DFT results

tetragonal Mn3Ir (space group I4/mmm)
functional: r²SCAN
remark: doubtful
net moment: 0.89 μB per atom

VZrPtS6 (space group P3m1)
functional: LDA
net moment: 0.12 μB per atom

tetragonal CuCoSe2 (space group P-4m2)
functional: LDA
remark: not the ground state
net moment: 0.53 μB per atom

rhombohedral PuCo3 (space group R-3m), (0001) biaxial strain, ε = +1.5%
functional: PBEsol+SOC
remark: doubtful
net moment: 0.31 μB per atom

tetragonal FeAu4PdSb (space group P4/mmm)
functional: optPBE-vdW
remark: not the ground state
net moment: 0.00 μB per atom

tetragonal Sr2FeTaO6 (space group P4/mmm)
functional: WC
net moment: 0.38 μB per atom

tetragonal CoNi12Ag3 (space group P4/mmm)
functional: r²SCAN
net moment: 0.60 μB per atom

hexagonal NiCo5Ge3 (space group P63/mcm), P = 6 GPa
functional: LDA (VWN)
remark: doubtful: the smearing may have much effect on the result
net moment: 0.00 μB per atom

trigonal V2Pt3S4Se6 (space group P3m1), +1.5% biaxial (0001) strain at constant perpendicular cell length
functional: r²SCAN+D3(BJ)
net moment: 0.16 μB per atom

monoclinic KNaMnCl6 (space group C2), ferromagnetic alignment
functional: HSE
net moment: 0.33 μB per atom

tetragonal MnC4N6 (manganese dicyanamide) (space group P42/mnm)
functional: r²SCAN
remark: not the ground state
net moment: 0.45 μB per atom

tetragonal UPd2Sn2 (space group I4/mmm)
functional: LDA
net moment: 0.00 μB per atom

rhombohedral BiNi2GaO6 (space group R3)
functional: HSEsol
net moment: 0.20 μB per atom

B2 CoFe (space group Pm-3m)
functional: HSE
net moment: 2.47 μB per atom
measured: saturation moment per atom 2.5 μB (ordered CsCl type, 298 K, atomically ordered, approximate value)

hexagonal Ni7Cu2 (space group P-62m)
functional: GGA-PBEsol
net moment: 0.40 μB per atom

orthorhombic Fe14AlPb (space group Cmmm)
functional: WC
net moment: 1.84 μB per atom

rhombohedral CrAlF6 (space group R-3)
functional: GGA-PBEsol
net moment: 0.38 μB per atom

rhombohedral O (oxygen) (space group R-3m), P = 1.5 GPa
functional: HSE06+D3(BJ)
net moment: 1.00 μB per atom

tetragonal SmFe2C2 (space group I4/mmm), (100) biaxial strain, ε = -1.5%
functional: r²SCAN
net moment: 0.95 μB per atom

cubic Mn4N (tetramanganese nitride) (space group Pm-3m)
functional: GGA-PBEsol
remark: doubtful
net moment: 0.30 μB per atom
measured: saturation moment per atom 0.234 μB (4.2 K, ferromagnetic component, neutron diffraction)

trigonal PtCoNi (space group P3m1)
functional: GGA-PBEsol
net moment: 0.95 μB per atom

tetragonal CrIrPd6 (space group P4/mmm)
functional: LDA
net moment: 0.25 μB per atom

tetragonal Sc2Ni9Ga (space group P4/mmm), (001) biaxial strain, ε = +2.4%
functional: GGA-PBEsol
remark: doubtful: the run may have ended in a false, metastable or unconverged electronic or spin state
net moment: 0.00 μB per atom

tetragonal Ti3Cu4 (space group I4/mmm), (001) biaxial strain, ε = +2.4%
functional: PBEsol+SOC
net moment: 0.05 μB per atom

tetragonal CaMnSb2 (space group P4/nmm), +3% biaxial (001) strain at constant perpendicular cell length
functional: TASK
net moment: 0.00 μB per atom

rhombohedral MnPtS2 (space group R-3m)
functional: LDA
net moment: 0.45 μB per atom

tetragonal VFeNi2 (space group P4/mmm), (001) biaxial strain, ε = -0.5%
functional: r²SCAN
remark: doubtful
net moment: 0.22 μB per atom

orthorhombic MnB4 (manganese tetraboride) (space group Immm)
functional: SCAN
net moment: 0.13 μB per atom

hexagonal Ni3Au (space group P63/mmc), fixed Ni3In cell
functional: LDA
net moment: 0.40 μB per atom
measured: unstrained Ni0.75Au0.25 (alloy, Fm-3m): saturation moment per atom 0.32 μB (quenched solid solution, from saturation magnetisation extrapolated to 0 K)

PdNiF6 (space group R-3), spins up-down-up-down
functional: GGA-PBEsol
net moment: 0.00 μB per atom
measured: PdNiF6 (LiSbF6 type, R-3): saturation moment per atom 0.177 μB (4.2 K, magnetization vs 1/H)

cubic Mn3Ge (space group Pm-3m), 120° spin configuration
functional: GGA-PBEsol
net moment: 0.00 μB per atom
measured: Mn3Ge (D0_22, I4/mmm): saturation moment per atom 0.23 μB (298 K, composition Mn3.4Ge)

ScMn2Ga4 (space group I4/mmm)
functional: v2-sregTM
net moment: 0.64 μB per atom